1. indium monoantimonide-I(1 1 0) slab, film thickness 13.8 Å: WC ionization energy 4.41 eV [lab value: ionisation energy = 4.77 eV (single crystal, (110) face, 300 K, p-type, 5e14 cm-3, photoelectric emission)]
2. BiSbSeTe2, neutral point defect Vac_Te (next to 2 Bi and 1 Sb) in a sheet, 20-site supercell: HSE06 (remark: doubtful) ionization energy 5.15 eV
3. Hf2SSeTe2 (Cm), 2D slab, thickness 1 layer: PBE+D3(BJ) mean distance to the closest neighbouring atom 2.675 angstrom, separation of the outermost nuclei along the surface normal 3.783 angstrom, a 3.743 angstrom, unit-cell parameter b 6.565 angstrom
4. InGaSeTe (P-6m2), Sn substituting for Ga, under -0.5% of biaxial strain in the (0001) plane (on the ordered crystal's own axes), 1 in 8: PBEsol+D3 (remark: doubtful: the moment doesn't fit the electron count, so bands are partly filled on this k-mesh) total spin moment ms of the cell 0.589 Bohr magnetons, largest single-site spin moment (m_max) 0.120 Bohr magnetons